DFT results

crystal	symmetry	case	theory	result
Cd2TiO4	P4322	-	r²SCAN	orientationally averaged effective hole mass (harmonic average) 1.333 m0
FeSbSe	P21/c	-1.2% biaxial strain in the (001) plane	PBEsol	orientationally averaged effective hole mass (harmonic average) 0.732 m0; elastic strain energy 5.206 meV/atom; average in-plane stress (tensile positive) -3.986 GPa